Computed values

An In atom (neighbours O at 2.08, 2.09, 2.13 and 2.17 Å; H at 2.24 Å; nearest metal Zn at 3.12 Å; 2.11 Å from the defect) at an O vacancy with one H 2.3 Å away (charge 0; as H on metal; the missing O was bonded to 3 In; the metals nearest to the vacant site are In at 1.9 Å, In at 2.1 Å, In at 2.2 Å, In at 2.9 Å and In at 3.3 Å) in amorphous In-Zn-O with In:Zn = 5:1 was studied in HSE06 on r2SCAN geometries (remark: not checked against measurements; a learned potential made the glass; it may ionize in a larger cell; this method's Ga and In couplings were 30 to 70% too small in two measured radicals; the isotropic part lacks core polarization; this form is never the stable one in HSE06), where its isotropic ¹¹⁵In hyperfine coupling equals 1143 MHz, its principal ¹¹⁵In hyperfine value (smallest in size) equals 1097 MHz, its principal ¹¹⁵In hyperfine value (middle in size) equals 1099 MHz and its principal ¹¹⁵In hyperfine value (largest in size) equals 1234 MHz.
Within rev-vdW-DF2, a single Mg adatom on one-layer MoSe2 (remark: the same calculation in r2SCAN+rVV10 missed its lab check on barriers) is found to have a hopping diffusion barrier in the easiest direction of 0.053 eV.
An O vacancy (charge +2; 5.9 Å into the orthorhombic Hf0.5Zr0.5O2 from the interface; nearest its centre are O at 2.2 Å, Zr at 2.3 Å and Hf at 2.3 Å) in a stack of orthorhombic Hf0.5Zr0.5O2(100) slab supported on non-crystalline SiO2 was studied in PBEsol on HSE06 geometries (remark: atoms' shifts narrowly missed their lab check; one small model of the interface; the alloy is an ordered stand-in), where its initial-state O 1s binding-energy shift caused by the defect (one atom 3.4 Å from the defect's centre) equals 0.28 eV, its initial-state Hf 4f binding-energy shift caused by the defect (one atom 3.4 Å from the defect's centre) equals 0.28 eV and its initial-state O 1s binding-energy shift caused by the defect (one atom 3.5 Å from the defect's centre) equals 0.27 eV.
the cleavage of the Si–O bond in the Zr silicate model cluster SiF3-OZr(OH)3 by aqueous HF in the presence of H3O⁺ (associative reaction path, 1 M etchant as a preformed complex, 3 added explicit waters) was studied in LC-ωPBE-D3(BJ)/SMD//B3LYP-D4 (remark: this method missed its lab check; the change with temperature is unreliable; the metal has fewer neighbors than in many solids, so may react far more easily than its film; the metal may hold too few waters; forms with a further bridge, which can be much lower, were left out), where its log10 of the Eyring rate per bond in s⁻¹ (80 °C, 1 mol/L of preassociated etchant) equals 7.0.
An O atom (bonded to 3 In; to 3 In and 1 Ga without the defect; 2.35 Å from the defect) at an O vacancy (charge +2; the missing O was bonded to 4 In; nearest metals In at 2.1 Å, In at 2.2 Å, In at 2.4 Å, In at 2.6 Å and In at 3.5 Å) in amorphous In-Ga-O with In:Ga = 3:1 was studied in DFT-r2SCAN (remark: not checked against measurements; a learned potential made the glass; the structure isn't a minimum in HSE06; without the cell's charged background, about 0.2 eV higher per unit of positive charge; with the core hole its sign may differ), where its initial-state O 1s binding-energy shift (relative to its element's mean in the defect-free film) equals 0.19 eV and its initial-state O 1s binding-energy shift (relative to the same atom without the defect) equals -0.14 eV.
the gas-phase dissociative ionization e⁻ + GeCl3(OMe) → GeCl2(OMe) + Cl⁺ + 2 e⁻ was studied in CCSD(T)//ωB97X-D3(BJ) (remark: not checked against measurements), where its thermochemical threshold energy at 0 K equals 16.85 eV.
Within HISS, the (F_O + Hf_Si) complex in quartz (silicon dioxide) (P3221) (total magnetic moment 0 μB for q = +1 and 1 μB for q = 0, metastable configuration at q = +1) (remark: it has rearranged away from the named sites; one charge is never the lowest (negative U); this method missed its lab check) is found to have a transition level above valence band (+1/0) of 6.34 eV and a transition level below conduction band (+1/0) of 2.64 eV.
Within ωB97M-V//ωB97X-D3(BJ), gaseous AsCl2(hmds) (name: (bis(trimethylsilyl)amino)dichloroarsine) is found to have a As 4p share of the extra electron's orbital in the relaxed anion of 76 %, a Cl 3p share of the extra electron's orbital in the relaxed anion of 14 %, a N 2p share of the extra electron's orbital in the relaxed anion of 5 % and a root-mean-square radius of the extra electron's orbital in the relaxed anion of 1.9 Å.
Within optB88-vdW//rev-vdW-DF2, the elementary step W(CH3)6* → W(CH2)(CH3)5* + H* on tetragonal WSi2(112) (Si termination) with N(CH3)2 pre-adsorbed at 3.2 per nm² (periodic surface cell of 1.24 square nanometres) (remark: the same calculation in rev-vdW-DF2 missed its lab check on clean surfaces' barriers) is found to have an activation barrier from the adsorbed reactant of 1.36 eV and an energy of the transition state relative to the gas-phase reactant of 0.54 eV.
Al(CH3)2ClI* → Al(CH3)2I* + Cl* on η2-CuAl(001) (Al/Cu-terminated, axis convention b < c < a) was studied in harmonic transition-state theory on RPBE//rev-vdW-DF2, where its log10 of the forward rate constant in s⁻¹ (200 °C) equals 5.2, its log10 of the forward rate constant in s⁻¹ (300 °C) equals 6.5, its log10 of the forward rate constant in s⁻¹ (400 °C) equals 7.4 and its log10 of the backward rate constant in s⁻¹ (300 °C, per site at unit coverages) equals 5.7.
Within PBEsol ΔSCF on r2SCAN+rVV10 geometries, an O atom (in HO2; bonded to H and O, and to Ti of the surface; donating an H bond to N) of reacted O3 (split into HO2 (with H from the slab, on Ti) and O (on Ti)) on (111)-oriented TiN with one NH on every N site of the next growth layer (at a coverage of 1.08/nm²) (remark: not checked against measurements; an idealized termination; other products may be lower) is found to have a core-level O 1s binding-energy shift (relative to O bonded to O in gaseous O3, after adding the adsorbate-free surface's work function) of -6.61 eV.
the Langmuir–Hinshelwood step cyclo[CCH2CH2CHCCHCH2CH](a) + O(a) → cyclo[CCHCH2CHCCHCH2CH](a) + OH(a) over Pt(111) was studied in optB88-vdW//rev-vdW-DF2 (remark: the same calculation in rev-vdW-DF2 missed its lab check), where its activation barrier from the separately adsorbed reactants equals 1.44 eV.
Within rev-vdW-DF2//r2SCAN+rVV10, Sn(NMe2)4 adsorbed on a free monolayer of h-BN (coverage 0.74 per nm², intact) (remark: not checked against measurements) is found to have an adsorption energy (negative if bound) of -0.61 eV.
Within RPBE//rev-vdW-DF2, HI(ads) → H(ads) + I(ads) on Mo(321) with 6.3 I atoms per nm² preadsorbed (periodic surface cell of 1.11 square nanometres) is found to have a reverse activation barrier from the separately adsorbed products of 1.88 eV.
A vacancy of Se next to interstitial H in zinc-blende ZnSe (F-43m) (charge -1, C2v symmetry, local vibrational mode: the 3rd highest of 3, a bend or wag of H across its bonds to Zn and Zn) was studied in DFT-r2SCAN (remark: the cell may be too small), where its isotope shift of the harmonic wavenumber (D in place of the defect's H) equals -167.4 cm-1 and its harmonic H/D wavenumber ratio (D in place of the defect's H) equals 1.404.
Within optB88-vdW on rev-vdW-DF2 geometries, an ordered monolayer of the thiol C18H38S (R-SH → RS* + ½ H2, R = octadecyl) on (111) face of bare nickel (remark: not checked against measurements; a small difference, which magnifies errors) is found to have a reaction energy per added molecule (on going from 3.85 to 4.81 per nm², negative if favourable) of -3.9 eV and a reaction energy per added molecule (on going from 4.81 to 5.50 per nm², negative if favourable) of -3.8 eV.